DFT results

Task: estimate the r2SCAN+rVV10 result for initially unpassivated molybdenum (110) surface with nitrogen adsorbed to an areal density of 10.7 atoms/nm² (surface unit cell of 0.84 nm²) (remark: a rebuilt layer, which a real surface needn't reach; from a provisional projection).
Answer: pre-modification mean ICOHP of intact back bonds to Mo for lifted surface Mo coordinated by 3 added N -2.23 eV and modified-surface mean ICOHP for the intact backbonds to Mo at a lifted surface Mo atom that binds 3 of the introduced N atoms -1.35 eV

Task: estimate the rev-vdW-DF2//r2SCAN+rVV10 result for the reaction Ru(tmm)(CO)3 → C7H5O3Ru* + H* (by C-H scission; Ru(tmm)(CO)3 = tricarbonyl(trimethylenemethane)ruthenium) at a full inhibitor layer of trimethoxy(propyl)silane (bound by Si(nPr)(OMe)3 → SiC6H15O3* + ½ H2; 1.9 per nm²) on Ru (0001), bare (1.57 nm² surface unit cell) (remark: not checked against measurements; an unconfirmed saddle; the inhibitors move aside, over an unknown barrier).
Answer: ΔE‡ relative to the separated reactants 0.43 eV, activation energy E_a referenced to the adsorbed state 0.84 eV and shift of the transition-state energy by the inhibitor, inhibited less uninhibited surface, each at its best site 3.46 eV